Simulation summary

Compound & Space group & System & Method & Remark & Result \\
\hline
C6Br4O6Ru2 & C2/m, No. 12 & sheared by +1.2% between the [100] and [010] axes & r²SCAN+D3(BJ) & - & E(ε) − E(0) 0.044 meV atom⁻¹; shear component of the stress tensor 0.060 GPa \\
beta-Si3N4 & - & -0.8% strain applied along the [0001] axis & PET-OMat-S (machine-learned potential) & - & E(ε) − E(0) 0.987 meV atom⁻¹; uniaxial stress (tension positive) -3.788 GPa \\
Ca5B3O9F & Cm, No. 8 & sheared by +2.25% between the [100] and [010] axes & PET-OMat-S (machine-learned potential) & - & E(ε) − E(0) 0.992 meV atom⁻¹; shear component of the stress tensor 1.093 GPa \\
Rb3TcO4 & I-42m, No. 121 & +2% strain applied along the [100] axis & GGA-PBEsol & - & E(ε) − E(0) 1.213 meV atom⁻¹; uniaxial stress (tension positive) 0.967 GPa \\
orthorhombic SrCuO2 & - & -1.2% strain applied along the [001] axis & CHGNet 0.3.0 (machine-learned potential) & - & E(ε) − E(0) 0.813 meV atom⁻¹; uniaxial stress (tension positive) -1.502 GPa \\
Pb3STeSe & C2/m, No. 12 & +1.2% (100) biaxial strain & GGA-PBEsol & - & E(ε) − E(0) 1.700 meV atom⁻¹; average in-plane normal stress (+ tensile, − compressive) 0.774 GPa \\
Bi2Se & P-3m1, No. 164 & sheared by +1.5% between the [11-20] and [1-100] axes & r²SCAN+D3(BJ) & doubtful: the k-mesh, or the interpolation on it, may be too coarse & E(ε) − E(0) 0.629 meV atom⁻¹; shear component of the stress tensor 0.423 GPa \\
Sc2OS2 & P4/nmm & +1.2% biaxial strain in the (001) plane & SevenNet-0 (machine-learned potential) & - & E(ε) − E(0) 2.866 meV atom⁻¹; average in-plane normal stress (+ tensile, − compressive) 2.150 GPa \\
V3Zn2 & I4/mmm, No. 139 & +0.5% strain applied along the [110] axis & PET-MAD-S 1.6 (machine-learned potential) & - & E(ε) − E(0) -0.051 meV atom⁻¹; uniaxial stress (tension positive) -0.326 GPa \\
CoPt3 & Pm-3m & -1% uniaxial strain along [001] & MEAM (force field) & - & E(ε) − E(0) 0.633 meV atom⁻¹; uniaxial stress (tension positive) -1.395 GPa \\
tetragonal SrHfO3 & I4/mcm & +0.75% uniaxial strain along [110] & DFT-LDA & - & E(ε) − E(0) 0.677 meV atom⁻¹; uniaxial stress (tension positive) 2.212 GPa \\
Ti3Co2Cu & P4/mmm, No. 123 & sheared by +1.5% between the [001] and [100] axes & EAM (force field) & - & E(ε) − E(0) 0.886 meV atom⁻¹; shear component of the stress tensor 1.317 GPa \\